Simulation summary

- ScPtZn (space group I4mm): r2SCAN meta-GGA net magnetization 0.00 Bohr magnetons per atom
- Mg2Ga2Se5 (space group Imm2): r2SCAN meta-GGA net magnetization 0.00 Bohr magnetons per atom
- Pt₂GaAl₃ (space group P4̄m2): r2SCAN+rVV10 net magnetization 0.00 Bohr magnetons per atom
- Cu₃Ga₃Te₂I₈ (space group C222): HSE06+D3 net magnetization 0.00 Bohr magnetons per atom
- Th₃IrGa₅ (space group P6̄2m): r2SCAN meta-GGA net magnetization 0.00 Bohr magnetons per atom
- Ba₄Al₄Si₄H₃ (space group P3m1): r2SCAN meta-GGA net magnetization 0.06 Bohr magnetons per atom
- antifluorite K₂S: HSE06 hybrid DFT net magnetization 0.00 Bohr magnetons per atom
- Pd₂AgHg (space group I4/mmm): r2SCAN meta-GGA net magnetization 0.00 Bohr magnetons per atom
- TiGeO₃ (space group R3̄): r2SCAN meta-GGA net magnetization 0.00 Bohr magnetons per atom
- ScNi2Ga (space group Fm-3m): DFT (PBEsol) net magnetization 0.00 Bohr magnetons per atom
- palmierite-type Ba₃Nb₂O₈: r2SCAN meta-GGA net magnetization 0.00 Bohr magnetons per atom
- KAgTeO₃ (space group R3c): r2SCAN+rVV10 net magnetization 0.00 Bohr magnetons per atom
- Li₂PO₂N (space group Cmc2₁): r2SCAN+rVV10 net magnetization 0.00 Bohr magnetons per atom
- YPtSb (space group P6₃mc): r2SCAN meta-GGA net magnetization 0.00 Bohr magnetons per atom
- Pd₂NbIn (space group Fm3̄m): r2SCAN meta-GGA net magnetization 0.00 Bohr magnetons per atom
- AgBiSCl2 (space group Cmcm): HSE06 hybrid DFT net magnetization 0.00 Bohr magnetons per atom